Calculations on CuAgZnSnS$_4$ in I-4 with LDA yield a volume of 20.2 Å³/atom.

With PBEsol+D3, we obtain for alpha-quartz silicon(IV) oxide a formation energy of -2.78 eV/atom. Measurements on it find a formation enthalpy of -910.9 kJ/mol (low quartz (α-quartz), 298 K).

With r2SCAN, we obtain for YAu2Al in Fm-3m (remark: doubtful) a mean Fermi velocity of 8.280 10⁵ m/s.

With r2SCAN+D3(BJ), we obtain for ScBi$_3$Se$_6$ in R3m a lowest optical phonon at the zone centre (negative if imaginary) of 16.17 cm⁻¹.

Calculations on In$_3$GaAl$_2$Sb$_6$ in Cm with HSE06 yield a computed band gap of 0.75 eV.

Calculations on Ag$_2$ZnSiSTe$_3$ in Cm with r2SCAN yield a formation energy of -0.28 eV/atom.

With r2SCAN, we obtain for BaScMg in Imma a volume of 35.2 Å³/atom.

Calculations on La$_2$AgIn$_3$ in P3m1 (3 GPa) with HISS yield a volume of 26.5 Å³/atom.

Calculations on Cd3MgS3Te in P3m1 with PET-OMAD-S (machine-learned potential) yield a volume of 26.3 Å³/atom.

Calculations on V$_3$TaN in Pm-3m with PBEsol yield a formation energy of -0.56 eV/atom.

With PBEsol, we obtain for Y$_6$Zn$_4$GaSn in C2/m a lowest optical phonon at the zone centre (negative if imaginary) of 64.97 cm⁻¹.

With HSE06+D3(BJ), we obtain for Sn2TeSe4S2 in C2 a bulk modulus of 38 GPa.